Simulation summary

r2SCAN+rVV10 gives polar orthorhombic (Pca21) HfO2 ((111) film, +2% biaxial strain, homogeneous switching via the tetragonal phase) (remark: the tetragonal structure is no minimum here, so the path may pass by others) a mean distance moved by the anions relative to the cations of 0.532 Å and a mean effective charge of an anion over its switching displacement of -1.93 e.

r2SCAN+rVV10 predicts that wurtzite AlN with La on 16.7% of the cation sites ((0001) film at +2% biaxial strain, one quasi-random Al40La8N48 cell, uniform polarization reversal through the layered hexagonal structure) has a mean distance moved by the anions relative to the cations of 1.147 Å and a mean effective charge of an anion over its switching displacement of -3.01 e.

r2SCAN+rVV10 gives the polar Pca2₁ phase of HfO2 with 3.12 cat.% Al and 3.12 cat.% Nb (zero stress, one Hf30AlNbO64 SQS supercell, coherent switching, oxygen moving across the cation planes, Pbcm pathway) a mean distance moved by the anions relative to the cations of 0.712 Å and a mean effective charge of an anion over its switching displacement of -2.04 e.

r2SCAN+rVV10 gives polar o-phase ZrO2 (Pca2_1) doped with Y on 6.25% of cation sites, with 1.56% of the O sites vacant for charge compensation and a further 3.12% vacant uncompensated (zero stress, one Zr30Y2O61 SQS supercell, coherent switching path through the t-phase) a mean distance moved by the anions relative to the cations of 0.544 Å and a mean effective charge of an anion over its switching displacement of -1.98 e.